crystal  space group  case  method  E_vac − E_F [eV]
MgIn4Ga4  I4/mmm  (001) surface, 4.7 Å film  PBEsol  4.3
C1 Hf2 Sb1  P6_3/mmc, hexagonal  (11-20) surface plane, film thickness 8.4 Å  BEEF-vdW  4.2
Ag8Ge  -  (100) film, about 9 Å thick, with Au for the outermost Ag  r2SCAN  4.9
heterogenite (HCoO2)  R-3m, rhombohedral  (10-10) surface plane, film thickness 4.1 Å  r2SCAN  6.4